Calculated properties

When tetragonal Pt2Si(1 0 1) (I4/mmm, #139) (16.4 Å film) is calculated with rev-vdW-DF2, the surface energy γ is 1.65 J/m^2.

We ran PBE on S-MgCuAl2(0 0 1) (7.1 Å film) and found that its DOS within ~0.2 eV of EF is 0.499 states/eV per atom.

When tetragonal Si2Ge5C (P-42m, #111) is calculated with PBE, the speed of sound (longitudinal, polycrystalline) is 5.870 km s⁻¹, the vt (polycrystal) is 3.499 km s⁻¹ and the θD from elastic constants is 426.4 K.

We ran HSEsol on rhombohedral CdHgSSe (R3m, #160) and found that its calculated largest eigenvalue gap in the neighborhood of the Fermi level is 0.664 eV and its calculated electronic gap between occupied and empty levels is 0.664 eV.

When TiAu4 (I4/m) is calculated with r2SCAN (remark: doubtful), the DOS within ~0.2 eV of EF is 0.446 states/eV per atom.

When a neutral vacant Sb site (Va_{Sb}) in half-Heusler VCoSb (24-atom cell) is calculated with PBEsol, the average outward displacement of the defect's nearest neighbors is -0.110 Å and the maximum atomic displacement in the host lattice is 0.167 Å.

We ran SevenNet-l3i5 (machine-learned potential) on ZrTiN2O (Cc) and found that its ΔEf is -1.96 eV/atom.

We ran PBEsol on MnFe2Co2 (Immm) (remark: doubtful) and found that its DOS within ~0.2 eV of EF is 1.372 states/eV per atom, its spin polarization P close to the Fermi level is -15.26 % and its maximum site-projected spin moment is 1.709 μB.